First-principles data

Task: estimate the ωB97M-V//ωB97X-D3(BJ) result for the gas-phase ion-pair formation e⁻ + GeMe2Br → GeMe2⁺ + Br⁻ + e⁻ (remark: not checked against measurements).
Answer: thermochemical threshold at 0 K 7.06 eV

Q: What does B2GP-PLYP-D3(BJ)//ωB97X-D3(BJ) give for the gas-phase dissociative ionization e⁻ + Ge(OH)(OiPr) → Ge(OH)⁺ + OiPr + 2 e⁻ (remark: not checked against measurements)?
A: The thermochemical threshold at 0 K is 10.96 eV.

Task: estimate the ωB97M-V//ωB97X-D3(BJ) result for the gas-phase dissociative electron attachment e⁻ + RuMe4 → RuMe3 + CH3⁻ (remark: not checked against measurements).
Answer: thermochemical threshold at 0 K 2.51 eV

Q: What does r2SCAN-D4//ωB97X-D3(BJ) give for the gas-phase ion-pair formation e⁻ + TaO2Cl → TaOCl⁺ + O⁻ + e⁻ (remark: not checked against measurements)?
A: The thermochemical threshold at 0 K is 13.46 eV.

Q: What does B2GP-PLYP-D3(BJ)//ωB97X-D3(BJ) give for electron-impact cracking of ZrHCl₂ gas to ZrHCl⁺ + Cl + 2e⁻ (remark: not checked against measurements)?
A: The thermochemical threshold at 0 K is 12.40 eV.

Task: estimate the ωB97M-V//ωB97X-D3(BJ) result for the gas-phase dissociative ionization e⁻ + W(C2Me2)(CO)4 → W(CO)4 + MeC≡CMe⁺ + 2 e⁻ (C2Me2: 2-butyne) (remark: not checked against measurements).
Answer: thermochemical threshold at 0 K 11.77 eV

Q: What does CCSD(T)//ωB97X-D3(BJ) give for the gas-phase ion-pair formation e⁻ + TeH(OMe) → TeH⁻ + OCH3⁺ (rearranged) + e⁻ (remark: not checked against measurements)?
A: The thermochemical threshold at 0 K is 7.21 eV.

Q: What does ωB97M-V//ωB97X-D3(BJ) give for the gas-phase ion-pair formation e⁻ + Au(NH3) → Au⁻ + NH3⁺ + e⁻ (remark: not checked against measurements)?
A: The thermochemical threshold at 0 K is 8.71 eV.

Q: What does ωB97M-V//ωB97X-D3(BJ) give for the gas-phase dissociative ionization e⁻ + AlCl2(OiPr) → AlCl(OiPr) + Cl⁺ + 2 e⁻ (remark: not checked against measurements)?
A: The thermochemical threshold at 0 K is 18.11 eV.

Q: What does PBE0-D3(BJ)//ωB97X-D3(BJ) give for the gas-phase DEA reaction SCl₂ + e⁻ → SCl⁻ + Cl (remark: not checked against measurements)?
A: The thermochemical threshold at 0 K is 0.25 eV.

Q: What does ωB97M-V//ωB97X-D3(BJ) give for the electron-induced dipolar dissociation of gaseous AsCl₂ into Cl⁻ and AsCl⁺ (remark: not checked against measurements)?
A: The thermochemical threshold at 0 K is 8.46 eV.

Q: What does PBE0-D3(BJ)//ωB97X-D3(BJ) give for the gas-phase DEA reaction ScHCl₂ + e⁻ → ScHCl⁻ + Cl (remark: not checked against measurements)?
A: The thermochemical threshold at 0 K is 4.11 eV.

Task: estimate the B2GP-PLYP-D3(BJ)//ωB97X-D3(BJ) result for the gas-phase ion-pair formation e⁻ + NHtBu → tBu⁺ + NH⁻ + e⁻ (parent molecule: tert-butylaminyl radical) (remark: not checked against measurements).
Answer: thermochemical threshold at 0 K 9.66 eV

Task: estimate the B2GP-PLYP-D3(BJ)//ωB97X-D3(BJ) result for the process MoOS(g) + e⁻ → MoS(g) + O⁺(g) + 2e⁻ (remark: not checked against measurements).
Answer: thermochemical threshold at 0 K 20.34 eV

Q: What does B2GP-PLYP-D3(BJ)//ωB97X-D3(BJ) give for the electron-induced dipolar dissociation of gaseous Ir(PF₃)₄ into Ir(PF₃)₃⁺ and PF₃⁻ (remark: not checked against measurements)?
A: The thermochemical threshold at 0 K is 9.70 eV.

Q: What does CCSD(T)//ωB97X-D3(BJ) give for the electron-induced dipolar dissociation of gaseous AsO(OH)₂ into AsO(OH)⁺ and OH⁻ (remark: not checked against measurements)?
A: The thermochemical threshold at 0 K is 10.41 eV.